First-principles data

Compound	Symmetry	Case	experimental value	Theory	Remark	Result
Ti3SnC2Ge2	P3m1, #156	-	-	PBE	-	density 5.083 g/cc; average distance from each atom to its closest neighbor 2.231 angstrom; cell length a 3.312 angstrom; unit-cell parameter c 14.84 angstrom; first-shell ⟨d⟩ at the Ti site 2.448 angstrom
PbSrTiSnO6	P4/mmm	-	-	PBEsol	-	density 7.274 g/cc; average distance from each atom to its closest neighbor 2.139 angstrom; cell length a 3.997 angstrom; unit-cell parameter c 15.93 angstrom; avg. NN distance at the Ti site (6 neighbors) 1.973 angstrom
InNbO4	C2/m	-	-	PBEsol	-	density 5.280 g/cc; average distance from each atom to its closest neighbor 1.940 angstrom; cell length a 13.29 angstrom; length of lattice vector b 3.877 angstrom; unit-cell parameter c 6.949 angstrom; β angle of the conventional unit cell 107.3 deg
AgKO2	Cmcm, #63	-	-	PBEsol	-	density 3.963 g/cc; average distance from each atom to its closest neighbor 2.155 angstrom; cell length a 4.245 angstrom; length of lattice vector b 11.99 angstrom; unit-cell parameter c 5.893 angstrom; avg. NN distance at the Ag site (4 neighbors) 1.992 angstrom
ordered CuMnP0.25As0.75	Amm2, #38	+2% biaxial strain parallel to (001)	-	PBEsol	not the ground state	density 7.565 g/cc; average distance from each atom to its closest neighbor 2.378 angstrom
Ti3WO8	P1	-	-	PBE	-	density 6.238 g/cc; average distance from each atom to its closest neighbor 1.974 angstrom; cell length a 4.905 angstrom; length of lattice vector b 4.927 angstrom; unit-cell parameter c 5.117 angstrom; avg. NN distance at the Ti site (7 neighbors) 2.058 angstrom
AlNiIrRh	R3m, #160	-	-	PBE	-	density 11.67 g/cc; average distance from each atom to its closest neighbor 2.482 angstrom; cell length a 4.282 angstrom; unit-cell parameter c 20.48 angstrom; first-shell ⟨d⟩ at the Rh site 2.761 angstrom
NbCuO3	R3c, #161	-	-	PBEsol	-	density 6.208 g/cc; average distance from each atom to its closest neighbor 1.950 angstrom; cell length a 5.154 angstrom; unit-cell parameter c 14.27 angstrom; avg. NN distance at the Cu site (6 neighbors) 2.414 angstrom
Pd3Ge2	P-6m2, #187	-	-	PBEsol	-	density 9.559 g/cc; average distance from each atom to its closest neighbor 2.544 angstrom; cell length a 4.127 angstrom; unit-cell parameter c 5.471 angstrom; avg. NN distance at the Pd site (11 neighbors) 2.723 angstrom
c-BP	-	uniaxial [110] strain of -3%	unstrained BP (cubic, F-43m): density = 2.97 g/cm³	PBE	-	density 3.024 g/cc; average distance from each atom to its closest neighbor 1.941 angstrom; shortest B–X distance (X in the first shell) 1.941 angstrom; maximum first-shell bond length around boron 1.966 angstrom; average strain perpendicular to the loading direction 0.337 %
WSeTe	P-3m1, #164	-	-	PBE+D3(BJ)	-	density 9.825 g/cc; average distance from each atom to its closest neighbor 2.604 angstrom; cell length a 3.388 angstrom; unit-cell parameter c 13.27 angstrom; avg. NN distance at the W site (6 neighbors) 2.632 angstrom
ordered Na1.5Li1.5Bi	P3m1, #156	-	-	PBE	-	density 3.983 g/cc; average distance from each atom to its closest neighbor 3.009 angstrom; cell length a 5.169 angstrom; unit-cell parameter c 9.149 angstrom; avg. NN distance at the Bi site (11 neighbors) 3.203 angstrom
Cu3PdN	Pm-3m	-	-	PBE	-	density 8.846 g/cc; average distance from each atom to its closest neighbor 2.101 angstrom; cell length a 3.880 angstrom; avg. NN distance at the Cu site (2 neighbors) 1.940 angstrom
PtTiSi	F-43m, #216	-	-	PBEsol	-	density 9.053 g/cc; average distance from each atom to its closest neighbor 2.527 angstrom; cell length a 5.837 angstrom; avg. NN distance at the Pt site (8 neighbors) 2.527 angstrom
SnSeS	P-3m1, #164	-	-	PBE+D3(BJ)	-	density 5.593 g/cc; average distance from each atom to its closest neighbor 2.728 angstrom; cell length a 3.724 angstrom; unit-cell parameter c 22.72 angstrom; avg. NN distance at the Sn site (6 neighbors) 2.734 angstrom
CoTi2	Fm-3m	-	-	PBEsol	-	density 5.499 g/cc; average distance from each atom to its closest neighbor 2.475 angstrom; cell length a 5.717 angstrom; avg. NN distance at the Ti site (4 neighbors) 2.475 angstrom
TiSi2N4	Cc	-	-	PBE	-	density 3.566 g/cc; average distance from each atom to its closest neighbor 1.762 angstrom; cell length a 6.505 angstrom; length of lattice vector b 9.558 angstrom; unit-cell parameter c 5.730 angstrom; β angle of the conventional unit cell 123.2 deg
TiHf2Sr3O9	P-3m1, #164	-	-	PBEsol	-	density 6.874 g/cc; average distance from each atom to its closest neighbor 2.156 angstrom; cell length a 5.694 angstrom; unit-cell parameter c 6.983 angstrom; avg. NN distance at the Ti site (6 neighbors) 1.953 angstrom
MgGeO2	P4mm	-	-	PBE+D3(BJ)	-	density 3.624 g/cc; average distance from each atom to its closest neighbor 2.002 angstrom; cell length a 3.773 angstrom; unit-cell parameter c 4.151 angstrom; avg. NN distance at the Ge site (4 neighbors) 2.095 angstrom
SnO2	P3_221, #154	-	SnO2 (cassiterite, P42/mnm): density = 7 g/cm³ (synthetic)	PBEsol	-	density 5.070 g/cc; average distance from each atom to its closest neighbor 1.957 angstrom; cell length a 5.228 angstrom; unit-cell parameter c 6.256 angstrom; avg. NN distance at the Sn site (4 neighbors) 1.963 angstrom
Hf3O8	Cmmm, #65	-	-	PBE	-	density 7.108 g/cc; average distance from each atom to its closest neighbor 2.072 angstrom; cell length a 6.723 angstrom; unit-cell parameter c 4.115 angstrom; first-shell ⟨d⟩ at the Hf site 2.124 angstrom
MoTi	Cmmm, #65	-	-	PBE	-	density 7.483 g/cc; average distance from each atom to its closest neighbor 2.673 angstrom; cell length a 3.176 angstrom; length of lattice vector b 4.674 angstrom; unit-cell parameter c 4.300 angstrom; avg. NN distance at the Ti site (8 neighbors) 2.749 angstrom
CdCaAsI	Pmm2, #25	-	-	PBE	-	density 3.693 g/cc; average distance from each atom to its closest neighbor 2.784 angstrom; cell length a 4.665 angstrom; length of lattice vector b 4.989 angstrom; unit-cell parameter c 6.845 angstrom; avg. NN distance at the Cd site (2 neighbors) 2.580 angstrom
CsCl-type HgMn	Pm-3m	-	a = 3.318 Å (α, CsCl type)	PBEsol	-	density 12.53 g/cc; average distance from each atom to its closest neighbor 2.802 angstrom; cell length a 3.236 angstrom; avg. NN distance at the Hg site (12 neighbors) 2.947 angstrom